With PBE0-D3(BJ)//ωB97X-D3(BJ), we obtain for the gas-phase dissociative electron attachment e⁻ + ZrCpMe3 → ZrCpMe2 + CH3⁻ (remark: not checked against measurements) a thermochemical threshold energy at 0 K of 3.06 eV. With rev-vdW-DF2, we obtain for *Ru(CO)4 → *Ru(CO)3 + *CO on the Al-terminated (100) facet of RuAl (remark: this method puts whole depositions too far uphill) a reaction energy (each species adsorbed separately) of -0.68 eV. Calculations on hydrogen interstitial defect in amorphous In-Ga-Zn oxide of metal composition In:Ga:Zn = 5:1:3 (structure 4, 168 atoms per cell) with HSE06 + transition-state theory with r2SCAN prefactors (remark: a learned potential made the glass; the activation energy is too high, to judge by measurements) yield a log10 of the defect's diffusivity in cm²/s (charge +1, at 100 °C) of -19.8, a log10 of the defect's diffusivity in cm²/s (charge +1, at 200 °C) of -16.1, a log10 of the defect's diffusivity in cm²/s (charge +1, at 300 °C) of -13.7 and a log10 of the defect's diffusivity in cm²/s (charge +1, at 400 °C) of -11.9. With RPBE on rescaled r2SCAN geometries, we obtain for interstitial I in Cu (Fm-3m) (I takes a site of Cu and pushes that atom out, under 1 bar each of HI and H2, if no compound forms) (remark: not checked against measurements; the small cell strains the interstitial, raising its energy) a log10 of the solubility in I atoms per host atom (100 °C) of -81.6, a log10 of the solubility in I atoms per host atom (400 °C) of -47.0 and a log10 of the solubility in I atoms per host atom (800 °C) of -30.8. With RPBE on r2SCAN geometries, we obtain for an extra Re atom in amorphous TaN (relaxed from the largest voids, mean over sites) (remark: not checked against measurements; a learned potential made the glass; the glass settled further at some sites) a solution energy (against bulk Re) of 1.49 eV. Calculations on an isolated pair of neutral Al and Rh atoms (lowest electronic state found, head-on collision, by centre-of-mass energy) with scalar-relativistic ωB97M-V (remark: not checked against measurements) yield a distance of closest approach (at 1 eV) of 1.632 Å, a distance of closest approach (at 3 eV) of 1.562 Å, a distance of closest approach (at 10 eV) of 1.418 Å, a distance of closest approach (at 30 eV) of 1.228 Å, a distance of closest approach (at 100 eV) of 0.988 Å and a distance of closest approach (at 300 eV) of 0.751 Å. With r²SCAN, we obtain for an O atom (bonded to 2 Ga and 1 Zn at 1.83 to 1.98 Å) in a-Ga-Zn-O (cation ratio Ga:Zn = 5:1) (sample 1, generated by quenching, no defect introduced) (remark: such values missed their lab check; a learned potential made the glass) a quadrupole coupling C_Q of ¹⁷O of 4.64 MHz and a field-gradient asymmetry η of 0.65. Calculations on Si on As's site next to interstitial H in zinc-blende GaAs (F-43m) (charge 0, nearly C3v symmetry, local vibrational mode: the highest of 6, mainly a stretch of Si-H) with RPBE at r2SCAN's lattice (remark: rough, as the stretch pulls hard on its neighbours) yield a harmonic wavenumber (64-site cell, one k-point) of 2046 cm-1.